First-principles data

Lithium-site magnesium (Mg$_{Li}$) in monoclinic Li1 N3 (C2/m) (1 in every 12 substituted) was studied in M05, where its theoretical largest E$_g$ near the Fermi energy equals 4.707 eV and its theoretical energy of the lowest unoccupied state relative to the highest occupied state equals 0.000 eV.
Within r2SCAN, neutral hydrogen in an interstitial position (H$_{i}$) in hexagonal C1 Cr1 Ga1 Ta1 (P$\bar{6}$m2) (pure-element reservoirs, 32-atom supercell) is found to have a formation energy E$_f$ of 0.46 eV.
Within WC, the (100) face of orthorhombic Al5 Ba1 Ni1 Pt1 (Imm2) (10.3 Å slab) is found to have an electronic density of states near the Fermi level (within about 0.2 eV) of 0.546 states/eV per atom.
Sn substituting for Bi (site 1 of 2) in CaBiO3 (R3) (1 in 6) was studied in r2SCAN, where its theoretical largest E$_g$ near the Fermi energy equals 1.665 eV and its theoretical energy of the lowest unoccupied state relative to the highest occupied state equals 0.414 eV.
orthorhombic ordered Rb$_{0.5}$K$_{0.5}$Na$_{0.5}$Li$_{0.5}$Te (Pmm2) was studied in r2SCAN, where its K$_2$NaLiTe$_2$–Rb$_2$NaLiTe$_2$ mixing energy (P$\bar{4}$m2 endmembers as reference) equals 3.414 meV atom⁻¹.
Within r2SCAN, Mo substituting for Ta (15-fold site) in Ta3GaC (Cmcm) (1 in 18) is found to have a unit-cell parameter a of 3.231 Å, a lattice parameter b of 10.74 Å, a c of 8.361 Å, an average distance from the impurity site to the 2 nearest atoms of 2.194 Å and a per-atom volume change ΔV/V$_0$ of -0.495 %.
Within rVV10, an isolated sheet of orthorhombic I1 Sc1 Te1 (Pmmn) (thickness of 2 layers) (remark: doubtful) is found to have an electron band mass of 1.13 m0.
Gallium-site cobalt (Co$_{Ga}$) in triclinic F6 Ga1 Rb3 (P$\bar{1}$) (1 in every 4 substituted) was studied in DD-r2SCANH, where its theoretical energy of the lowest unoccupied state relative to the highest occupied state equals 9.593 eV, its net spin magnetization integrated over the cell equals 4 μB and its highest spin moment of any atom equals 3.502 μB.
Tungsten-site sodium (Na$_{W}$) in ε-Fe2N-type W$_2$C (1 in every 18 substituted) was studied in PBEsol, where its electronic density of states near the Fermi level (within about 0.4 eV) equals 0.462 states/eV per atom.
MgRh2 (Fd-3m) was studied in TPSS, where its electronic density of states near the Fermi level (within about 0.4 eV) equals 1.042 states/eV per atom.
Within r2SCAN, Ag2SnAsSe4 (P1) (remark: doubtful: the cell's symmetry or starting geometry may have kept it from a lower structure) is found to have an electronic density of states near the Fermi level (within about 0.4 eV) of 0.378 states/eV per atom.
Within HSE06, In substituting for Al (site 1 of 3) in Al3B3P4As2 (Cm) (1 in 6) is found to have a theoretical largest E$_g$ near the Fermi energy of 0.877 eV and a theoretical energy of the lowest unoccupied state relative to the highest occupied state of 0.877 eV.